{"formula": "Sr5Ga2Bi", "sg": "Fmmm", "xc": "DFT (PBEsol)", "a [Å]": 11.93, "lattice parameter b [Å]": 11.94, "c-axis lattice parameter [Å]": 15.53}
{"formula": "Al2TeSe4", "sg": "I4/m", "xc": "HSE06 hybrid DFT", "bulk elastic modulus [GPa]": 18}
{"formula": "MoRh3Al2", "sg": "P4/mmm", "case": "(110) surface plane, 8.1-Å-thick slab", "xc": "vdW-DF-cx", "work function φ [eV]": 4.60}
{"formula": "SrLa5In4", "sg": "P4/mmm", "xc": "r2SCAN meta-GGA", "average DOS within approximately ±0.2 eV of the Fermi level [states/eV per atom]": 0.795}
{"formula": "Pd3Cu", "sg": "P63/mmc", "case": "(10-10) surface, 9.3 Å film", "xc": "LDA (VWN)", "remark": "doubtful: it includes the strain energy of another functional's geometry", "E_surf [J m-2]": 1.86}
{"formula": "In2Se5", "sg": "I4/m", "xc": "PET-MAD-S 1.6 (machine-learned potential)", "enthalpy of formation [eV per atom]": -0.45}
{"formula": "Mg2AsN3", "sg": "Cmc21", "case": "Se-on-N substitution (Se_N) (next to 1 As), substitution level 1/24", "xc": "vdW-DF-cx", "net μ_spin per cell [Bohr magnetons]": 1, "max. atomic spin moment m_s [Bohr magnetons]": 0.314}
{"formula": "cesium tetrachloroaluminate (CsAlCl4)", "sg": "Pnma", "case": "Te-on-Cl substitution (Te_Cl) (site 1 of 3), substitution level 1/32", "xc": "DFT-LDA", "calculated largest energy gap near the Fermi level [eV]": 3.043, "calculated HOMO-LUMO gap [eV]": 0.121}